{"compound": "Rh2Zn2Si", "space_group": "P4/mbm", "method": "r2SCAN", "formation energy per atom [eV/atom]": -0.51}
{"compound": "K2Na4Be2O5", "space_group": "P42/mnm", "method": "r2SCAN", "electron band mass [mₑ]": 0.45}
{"compound": "Li6UO6", "space_group": "R-3m", "method": "HSE06", "calculated direct gap Eg^dir [eV]": 4.06, "calculated band gap including spin-orbit coupling [eV]": 3.70, "calculated lowest direct energy gap with spin–orbit effects [eV]": 3.70}
{"compound": "Mg3Ni8Sn", "space_group": "R3m", "method": "r2SCAN", "3d-projected local density of states at the Fermi level per eV per nickel atom": 1.08, "5s-projected local density of states at the Fermi level per eV per tin atom": 0.090, "5p-projected local density of states at the Fermi level per eV per tin atom": 0.35}
{"compound": "SrPtNpO6", "space_group": "P-31c", "method": "r2SCAN", "on-site magnetic moment m_Np [μB]": 1.06, "on-site magnetic moment m_O [μB]": -0.05}
{"compound": "KCeF5", "space_group": "Immm", "method": "r2SCAN", "effective hole mass parallel to b [mₑ]": 2.8, "hole effective mass along the c axis [mₑ]": 3.2, "hole effective mass along [100] [mₑ]": 27}
{"compound": "Ag2ZnAlS4", "space_group": "I-4", "method": "r2SCAN", "R(450 nm) [%]": 14, "R(550 nm) [%]": 10, "R(633 nm) [%]": 10, "R(650 nm) [%]": 10}
{"compound": "Pd2Pt3Ag", "space_group": "P-3m1", "method": "r2SCAN", "imaginary part of the dielectric constant due to interband transitions at 3 eV": 10, "imaginary part of the dielectric constant due to interband transitions at 5 eV": 4.7}
{"compound": "Ni14GeSb", "space_group": "P4/mmm", "method": "r2SCAN", "volume [Å^3/atom]": 11.2}
{"compound": "CsBaCrH6", "space_group": "P3m1", "method": "r2SCAN", "energy offset ΔE to the next same-spin valence band [eV]": 0.10}
{"compound": "Sc2IrGa2", "space_group": "P4/mbm", "method": "r2SCAN", "imaginary part of the dielectric constant due to interband transitions at 0.5 eV": 44, "imaginary part of the dielectric constant due to interband transitions at 0.75 eV": 34, "imaginary part of the dielectric constant due to interband transitions at 1 eV": 25, "imaginary part of the dielectric constant due to interband transitions at 1.25 eV": 18, "imaginary part of the dielectric constant due to interband transitions at 1.5 eV": 16, "imaginary part of the dielectric constant due to interband transitions at 2 eV": 13}
{"compound": "C10H15Cl", "space_group": "P-1", "method": "r²SCAN+rVV10", "C24 [GPa]": 1.1, "C25 [GPa]": -0.3, "C26 [GPa]": -0.2, "C34 [GPa]": -1.5, "C35 [GPa]": 1.3, "C36 [GPa]": -0.7}
{"compound": "Cu5Zn4Al", "space_group": "P4/mmm", "method": "r2SCAN", "volume-normalized absorption cross section of a small nanosphere in water (400–700 nm) [μm²/μm³]": 20, "volume-normalized absorption cross section of a small nanosphere in water (700–1350 nm) [μm²/μm³]": 1.3}
{"compound": "Ga4Al2O9", "space_group": "P-3c1", "method": "r2SCAN", "aluminum electric field gradient (Vzz) [×10²¹ V/m²]": 0.57, "η of the EFG at Al": 0.00, "size of the Al NMR quadrupolar coupling CQ [MHz]": 2.01, "highest Al NQR frequency [MHz]": 0.604}
{"compound": "MnFe3P4", "space_group": "Pm", "method": "r2SCAN", "manganese electric field gradient (Vzz) [×10²¹ V/m²]": 3.40, "η of the EFG at Mn": 0.74, "size of the Mn NMR quadrupolar coupling CQ [MHz]": 27.1, "highest Mn NQR frequency [MHz]": 7.50}
{"compound": "Nb2Ir2In", "space_group": "P4/mbm", "method": "r2SCAN", "avg. Im ε_inter for λ from 800 to 2500 nm": 32}
{"compound": "Ca8MgCu2", "space_group": "C2/m", "method": "r2SCAN", "plasma frequency ωp [eV]": 2.70, "√⟨v_F²⟩ [×10⁵ m/s]": 3.64, "interconnect figure of merit ρλ [×10⁻¹⁶ Ω m²]": 27.1, "minimum unscreened plasma frequency [eV]": 2.43, "largest intraband plasma frequency [eV]": 2.83, "ρλ along the most favorable axis [×10⁻¹⁶ Ω m²]": 25.4}
{"compound": "TiRu3P2", "space_group": "Pmc21", "method": "r2SCAN", "3d-projected electron count per Ti site in the occupied bands": 2.9, "normalized first moment of the occupied Ti 3d projected density of states about EF [eV]": -2.46, "4d-projected electron count per Ru site in the occupied bands": 7.2, "normalized first moment of the occupied Ru 4d projected density of states about EF [eV]": -3.10, "3p-projected electron count per P site in the occupied bands": 3.4, "normalized first moment of the occupied P 3p projected density of states about EF [eV]": -5.62}
{"compound": "CaIrGe2", "space_group": "Cmcm", "method": "r2SCAN", "electronic DOS at the Fermi energy [per eV per atom]": 0.40}
{"compound": "BaAgSb", "space_group": "P-6m2", "method": "r²SCAN+rVV10", "B/G ratio": 1.66, "compressional wave velocity [km/s]": 3.59, "shear-wave speed cs [km/s]": 2.07, "average sound velocity [km/s]": 2.30, "TD [K]": 217, "κL,min [W/(m·K)]": 0.43}
{"compound": "C9H14AgN3O5", "space_group": "P-1", "method": "r²SCAN+rVV10", "volume [Å^3/atom]": 9.0}
{"compound": "IrInGe", "space_group": "Pnma", "method": "r2SCAN", "volume [Å^3/atom]": 17.4}
{"compound": "Rb3As", "space_group": "P63/mmc", "method": "r²SCAN+rVV10", "4p-projected electron count per Rb site in the occupied bands": 6.0, "DOS-weighted average of E − E_VBM over occupied Rb 4p states [eV]": -12.37, "4s-projected electron count per As site in the occupied bands": 1.8, "DOS-weighted average of E − E_VBM over occupied As 4s states [eV]": -8.48, "4p-projected electron count per As site in the occupied bands": 4.7, "DOS-weighted average of E − E_VBM over occupied As 4p states [eV]": -0.40}
{"compound": "Sc3Zn2Ga", "space_group": "P-3m1", "method": "r2SCAN", "Sc–Zn nearest-neighbor distance [Å]": 2.82, "Sc–Ga nearest-neighbor distance [Å]": 2.88}
{"compound": "Zr4AgZn", "space_group": "P4/mmm", "method": "r2SCAN", "bulk elastic modulus [GPa]": 105}
{"compound": "Cs2As3", "space_group": "Fmmm", "method": "GW (G₀W₀@r²SCAN)", "calculated direct gap Eg^dir [eV]": 1.57, "QP weight at the VBM": 0.74, "Z factor at the conduction band edge": 0.75, "calculated band gap including spin-orbit coupling [eV]": 1.55, "calculated lowest direct energy gap with spin–orbit effects [eV]": 1.57}
{"compound": "AcGa", "space_group": "Cmcm", "method": "r2SCAN", "average Ac Bader charge [e]": 1.32, "average Ga Bader charge [e]": -1.32}
{"compound": "SrY4Rh5", "space_group": "P4/mmm", "method": "r2SCAN", "ε′(633 nm)": -4.0, "imaginary part of the dielectric function at 633 nm": 10}
{"compound": "CaY2O4", "space_group": "Pnma", "method": "r²SCAN shifted to the HSE06 gap", "real part of the refractive index for E ∥ a at 589 nm": 1.93, "index of refraction along b at a wavelength of 589 nm": 1.97, "RI at 589 nm (along c)": 1.94}
{"compound": "Ni4TiS4", "space_group": "I-42m", "method": "r2SCAN", "average Bader volume of Ni [Å³]": 12.6, "average Bader volume of Ti [Å³]": 9.0, "average Bader volume of S [Å³]": 20.1}
{"compound": "CsZnInCl4", "space_group": "P21/m", "method": "r²SCAN+rVV10 shifted to the HSE06 gap", "n∞": 1.86, "high-frequency relative permittivity": 3.47, "refractive index at 589 nm": 1.92, "birefringence in the long-wavelength limit": 0.037, "birefringence Δn at 589 nm": 0.047, "Abbe number Vd": 19}
{"compound": "LiBi2InO6", "space_group": "R3", "method": "r2SCAN", "formation energy per atom [eV/atom]": -1.39}